Simulation summary

| crystal | symmetry | system | method | WF [eV] |
|---|---|---|---|---|
| CaPdAuAg | I-4m2 | (100) surface, 6.3 Å film | GGA-PBEsol | 3.56 |
| (110)-oriented ordered Zr$_{0.6}$Ti$_{0.4}$N surface | I4/mmm, #139 | slab thickness = 8.9 Å | HSE06 | 1.95 |
| HfTa3WC5 | I4mm | (110) surface, 6.7 Å film | r²SCAN | 3.49 |
| Nb2Pt3 | Immm | (001) surface, 21.2 Å film | HSE06 | 5.33 |